Compound, Symmetry, Functional, Result
monoclinic Al2Ge2O7, C2/c, HSE06 hybrid DFT, theoretical direct band gap 5.62 eV
tetragonal Sn3O4, P4_2/mbc, HSEsol, theoretical direct band gap 2.47 eV; ρ 6.14 g/cm³; energy relative to competing phases 61 meV per atom
triclinic Na2SrLa2CdTe2O12, P1, HSE06 hybrid DFT, theoretical direct band gap 4.77 eV; theoretical band gap with SOC 4.63 eV
rhombohedral Tl2YSb4O12Cl, R-3, HSE06 hybrid DFT, theoretical direct band gap 2.70 eV
orthorhombic Al2Te2S, C222_1, HSE06 hybrid DFT, theoretical direct band gap 2.68 eV; theoretical band gap with SOC 2.50 eV
orthorhombic MgSn2S3, Pnma, HSE06 hybrid DFT, theoretical direct band gap 2.13 eV; theoretical band gap with SOC 2.06 eV; ρ 3.79 g/cm³; energy relative to competing phases 111 meV per atom
LiPb3SiSe4Br3, P63, HSE06 hybrid DFT, theoretical direct band gap 3.18 eV; ρ 5.81 g/cm³; energy relative to competing phases 1 meV per atom
orthorhombic Ta2Pt3Se4S4, Pbam, HSE06 hybrid DFT, theoretical direct band gap 1.20 eV